- melt-quenched amorphous Ge38As29Se33: r2SCAN with HSE06's shift (remark: a learned potential made the glass) optical constant n at 1550 nm 3.747
- melt-quenched amorphous Hf0.8Mg0.12Sr0.08O1.643N0.105: r2SCAN+rVV10 (remark: a learned potential made the glass) ρ 8.637 g/cc, modulus of elasticity 142 GPa, mean coordination of the cations 6.23, avg. bond length 2.150 Å, formation energy E_f -3.51 eV/atom
- melt-quenched amorphous 39.7SnO2-19.2In2O3-17.8Ga2O3-23.3SiO2 (mol%): r2SCAN meta-GGA (remark: a learned potential made the glass) static dielectric constant 12.5
- melt-quenched amorphous 60.1HfO2-25.9Y2O3-10.5La2O3-3.5Al2O3 (mol%): r2SCAN with HSE06's shift (remark: a learned potential made the glass) calculated Tauc gap 5.47 eV, optical constant n at 633 nm 2.031
- melt-quenched amorphous 83SnO2-17Al2O3 (mol%): r2SCAN with HSE06's shift (remark: a learned potential made the glass) calculated Tauc gap 2.70 eV, optical constant n at 633 nm 1.973
- amorphous Ta60Hf22La18 oxide: r2SCAN meta-GGA (remark: a learned potential made the glass) static dielectric constant 20.1
- melt-quenched amorphous 37.9Al2O3-62.1TiO2 (mol%): r2SCAN with HSE06's shift (remark: a learned potential made the glass) calculated Tauc gap 4.20 eV, optical constant n at 633 nm 2.061
- melt-quenched amorphous 71SnO2-29In2O3 (mol%): r2SCAN meta-GGA (remark: a learned potential made the glass) static dielectric constant 15.3
- melt-quenched amorphous Ge31As18S41Se10: r2SCAN with HSE06's shift (remark: a learned potential made the glass; this method failed a lab check: Tauc gap, between like materials) calculated Tauc gap 1.44 eV
- amorphous Si52N48 at 2.875 g/cm³: r2SCAN meta-GGA (remark: a learned potential made the glass) static dielectric constant 10.2
- melt-quenched amorphous Sb20Sn5Te75: r2SCAN with HSE06's shift (remark: a learned potential made the glass; this method failed a lab check: Tauc gap, between like materials) calculated Tauc gap 0.293 eV
- melt-quenched amorphous Zr0.55Si0.38Al0.07O1.108N0.571: r2SCAN with HSE06's shift (remark: a learned potential made the glass) calculated Tauc gap 3.83 eV, optical constant n at 633 nm 2.155
- melt-quenched amorphous Sb22Ge17Si16Te45: r2SCAN with HSE06's shift (remark: a learned potential made the glass) optical constant n at 1550 nm 4.344
- melt-quenched amorphous 51Al2O3-49Sc2O3 (mol%): r2SCAN with HSE06's shift (remark: a learned potential made the glass) calculated Tauc gap 5.65 eV, optical constant n at 633 nm 1.904
- amorphous Si59Al31Na10 oxide: r2SCAN meta-GGA (remark: a learned potential made the glass) static dielectric constant 5.45
- melt-quenched amorphous 95.3HfO2-4.7Al2O3 (mol%): r2SCAN+rVV10 (remark: a learned potential made the glass) ρ 8.884 g/cc, modulus of elasticity 141 GPa, mean coordination of the cations 6.13, avg. bond length 2.079 Å, formation energy E_f -3.68 eV/atom
- melt-quenched amorphous 71SnO2-29SiO2 (mol%): r2SCAN with HSE06's shift (remark: a learned potential made the glass) optical constant n at 633 nm 1.881
- melt-quenched amorphous 61.3In2O3-38.7SnO2 (mol%): r2SCAN meta-GGA (remark: a learned potential made the glass) static dielectric constant 16.0
- melt-quenched amorphous 67Al2O3-33Sc2O3 (mol%): r2SCAN meta-GGA (remark: a learned potential made the glass) static dielectric constant 11.7
- melt-quenched amorphous 39.7La2O3-19Nb2O5-33.3ZrO2-7.9HfO2 (mol%): r2SCAN with HSE06's shift (remark: a learned potential made the glass) calculated Tauc gap 4.60 eV, optical constant n at 633 nm 2.125
- melt-quenched amorphous 39.9Al2O3-51.7TiO2-8.4ZrO2 (mol%): r2SCAN with HSE06's shift (remark: a learned potential made the glass) calculated Tauc gap 4.24 eV, optical constant n at 633 nm 2.009
- melt-quenched amorphous 45.7ZnO-31.5GeO2-8.7Ga2O3-14.1HfO2 (mol%): r2SCAN+rVV10 (remark: a learned potential made the glass) ρ 5.788 g/cc, modulus of elasticity 103 GPa, mean coordination of the cations 4.67, avg. bond length 1.938 Å, formation energy E_f -2.04 eV/atom
- melt-quenched amorphous C53H47 (ρ = 1.831 g/cm³): r2SCAN+rVV10 (remark: a learned potential made the glass) modulus of elasticity 115 GPa, mean coordination number ⟨r⟩ 3.45, avg. bond length 1.472 Å, formation energy E_f 0.0992 eV/atom, mean normal stress (positive in compression) 10 GPa
- amorphous Sb45Se55: r2SCAN+rVV10 (remark: a learned potential made the glass) ρ 5.269 g/cc, modulus of elasticity 19.0 GPa, mean coordination number ⟨r⟩ 2.57, avg. bond length 2.669 Å, formation energy E_f -0.155 eV/atom